Formula, Symmetry, System, Theory, Remark, Energy of formation [eV]
Al3As4Ga4P3, R3m, "neutral Vac_{As} (site 3 of 4), 42-atom cell, from the pure elements", r2SCAN, -, 4.26
Au3Sb2, P21/c, "neutral Sb vacancy, 30-atom cell, Sb-rich", r2SCAN, doubtful: it includes the strain energy of another functional's geometry, 1.04
N7Sc4Y3, R-3m, "neutral Y_{Sc} (site 1 of 2), 42-atom cell, from the pure elements", PBEsol, doubtful: it relaxed to a cell whose proportions differ from the given one's by over 8%, 0.57
Pt4GeSi, P4/mmm, "neutral Pt-on-Ge antisite, 24-atom cell, from the pure elements", r²SCAN+SOC, -, 2.14
Au2AgIn2Sn, P-4m2, "neutral In-on-Ag antisite, 24-atom cell, from the pure elements", TM, doubtful: it includes the strain energy of another functional's geometry, -0.93
BiSb4Sc5, Immm, "neutral Vac_{Sc} (site 2 of 3), 30-atom cell, from the pure elements", MACE-MPA-0 (machine-learned potential), -, 3.29
K2S5Sn2, C2/c, "neutral Vac_{S} (site 2 of 3), 36-atom cell, from the pure elements", r2SCAN, -, 1.34
AlGa5N5P, Cm, "neutral P_{N} (site 5 of 5), 36-atom cell, from the pure elements", MACE-MPA-0 (machine-learned potential), -, 1.98
Fe2KLaO6, P4/mmm, "neutral K_{La}, 40-atom cell, from the pure elements", PBEsol, -, 7.24
CsKCd2P2, P-3m1, "neutral Cs vacancy, 24-atom cell, from the pure elements", LDA, doubtful: it includes the strain energy of another functional's geometry, 2.18
AlFO4Se, P-1, "neutral O_{i}, 28-atom cell, from the pure elements", PBEsol, -, 2.35
As3Ga8P5, P1, "neutral Vac_{P} (site 5 of 5), 32-atom cell, from the pure elements", r2SCAN, -, 3.76
AlAs2Ga5Sb4, Cm, "neutral Vac_{Sb} (site 4 of 4), 36-atom cell, from the pure elements", HSE06, doubtful: it includes the strain energy of another functional's geometry, 3.04
HfO8V3, Cm, "neutral Va_{V} (site 1 of 3), 36-atom cell, from the pure elements", r2SCAN, doubtful, 4.61
Cd5S4Se2Zn, Pmm2, "neutral Zn_{Cd} (next to 3 S and 1 Se), 24-atom cell, from the pure elements", LDA, doubtful: it includes the strain energy of another functional's geometry, -0.05
GeNb6Pt, Pm-3, "neutral Nb_{Ge}, 32-atom cell, from the pure elements", r2SCAN, -, 0.47
CdZn5S5Se, Cm, "neutral S vacancy (site 5 of 5), 36-atom cell, from the pure elements", PET-MAD-S 1.6 (machine-learned potential), -, 3.78
Ag3F2Se, Immm, "neutral Vac_{Se}, 30-atom cell, from the pure elements", HSE06, doubtful: it includes the strain energy of another functional's geometry, 0.38
W3Mo2S10, -, "neutral W-on-Mo antisite (site 1 of 2) in a sheet, 30-atom cell, from the pure elements", BLYP, doubtful: it includes the strain energy of another functional's geometry, 0.25
Co8NbTa2W, P3m1, "neutral C_{i}, 36-atom cell, from the pure elements", PBEsol, -, 0.77
Cd8Se7Te, Pm, "neutral Se_{i}, 32-atom cell, from the pure elements", HSE06, -, 1.45
Pt2SSe5Sn, P3m1, "neutral Vac_{S}, 36-atom cell, from the pure elements", r²SCAN+rVV10, -, 2.19
antifluorite dipotassium polonide, -, "neutral Vac_{Po}, 24-atom cell, Po-rich", LDA, doubtful: it includes the strain energy of another functional's geometry, 3.97
SrZn3Ga2, P6/mmm, "neutral Ga vacancy, 36-atom cell, from the pure elements", MACE-MPA-0 (machine-learned potential), -, 0.34